crystal  space group  system  method  remark  work function Φ [eV]
hexagonal CoNiCu2  P-6m2, hexagonal  (11-20) facet, 6.2 Å film  HISS  -  4.25
orthorhombic HfPt3Pd4  Immm, orthorhombic  (010) facet, 8.0 Å film  GGA-PBEsol  -  4.96
tetragonal HfAg  P4/nmm, tetragonal  (001) facet, 13.1 Å film  GAM  -  3.79
tetragonal Ir8Pt  I4/mmm, tetragonal  (100) facet, 8.1 Å film  HSE  -  4.71
Ta5Se2  -  neutral Ta monovacancy (VTa) (next to 14 Ta) in a sheet, 28-atom cell  MS0  -  3.88
WTiSi2C4  P3m1  (11-20) surface, 7.9 Å film  HSE  -  4.13
monoclinic Sr3Al2Ge4  C2/m, monoclinic  (110) facet, 11.8 Å film  r2SCAN+D3(BJ)  doubtful: the differences between the cells may be largely numerical noise or rounding  3.09
monoclinic Hf3WC4  C2/m, monoclinic  (010) facet, 8.0 Å film  r²SCAN  -  3.44
CaAuGa  -  (100) film, about 8 Å thick (on the ordered crystal's own axes), with Ba for the outermost Ca  rev-vdW-DF2  -  2.32
MgZr3Pt2PdIn2  Amm2  (010) surface, 19.6 Å film  r2SCAN+SOC  -  4.09
SrAgCu2Sb2  P-3m1  (10-10) surface, 3.8 Å film  GGA-PBEsol  doubtful  4.17
hexagonal La3IrNi2Sn3  P-62m, hexagonal  (10-10) facet, 19.2 Å film  BEEF-vdW  -  2.94
tetragonal MnPt4Ni5  P4/m, tetragonal  (110) facet, 8.4 Å film  vdW-DF-cx  -  4.62
W2Mo  -  (101) film, about 12 Å thick ({310} on the underlying cubic axes), with V for the outermost W  r²SCAN  -  3.83
cobalt(III) selenide  -  slab cut parallel to the (0001) plane, about 10 Å thick, with Fe for the outermost Co  HSE  doubtful: the cells may differ in a second way, such as a distortion that only some of them made, so their differences needn't come from the stated change  5.85
CeH2P2O6  -  Ta substitutional on Ce (TaCe) in a sheet, 1 in 4  r²SCAN  -  5.15